First-principles data

crystal; case; theory; remark; bond length F-Al [Å]
fluorinated α-Al2O3(1-102), with 8.2 terminal F and 8.2 bridging F per nm²; "surface F atom (bonded to Al; level with the surface's top heavy atom; one of 10 alike)"; r2SCAN+rVV10; the surface is metastable, as it has a lower form; 1.62